CoSe2Zn (space group I-42d) was studied in r²SCAN+rVV10, where its net magnetic moment μ equals 0.0 μB per atom. Within r²SCAN+rVV10, HgS5 (space group P-4b2) is found to have a net magnetic moment μ of 0.0 μB per atom. Bi2CHf2 (space group R-3m) was studied in vdW-DF-cx, where its net magnetic moment μ equals 0.0 μB per atom. Within DFT-r2SCAN, N32Si21Sr7 (space group Pm) is found to have a net magnetic moment μ of 0.0 μB per atom. NNaSn (space group P4/nmm) was studied in DFT-r2SCAN, where its net magnetic moment μ equals 0.0 μB per atom. Al2C3MgSi (space group Pmn2_1) was studied in DFT-r2SCAN, where its net magnetic moment μ equals 0.0 μB per atom. Within DFT-r2SCAN, LiAgAl2S4 (space group I-4) is found to have a net magnetic moment μ of 0.0 μB per atom. ordered In0.25Al0.75N (space group Pmn2_1) was studied in HSEsol, where its net magnetic moment μ equals 0.0 μB per atom.